First-principles data

Formula  Symmetry  Method  Absorptive part of the interband relative permittivity at 3 eV  Absorptive part of the interband relative permittivity at 5 eV
MgNb2Ir3  P4/mmm  r²SCAN  21  13